According to GGA-PBE, Pd2Ni2GeSi3 (space group Pm) (-1.2% biaxial strain in the (010) plane) has a density of states within about 0.2 eV of the Fermi level of 0.270 states/eV per atom and a mean in-plane stress, positive in tension of -0.898 GPa.
At the GGA-PBEsol level, GaBP₂ (space group P3m1) (under biaxial strain of +1.6% in the (0001) plane) shows a hole mass (harmonic mean over directions) of 0.316 m_e, an energy relative to the unstrained cell of 6.142 meV/atom and a mean in-plane stress, positive in tension of 3.891 GPa.
At the HSE06@PBE level, CdZnTe₂ (space group P6₃mc) shows a computed smallest direct gap of 1.380 eV.
At the B3LYP level, ScAlN₂O₈ (space group C2) shows a computed smallest direct gap of 6.147 eV.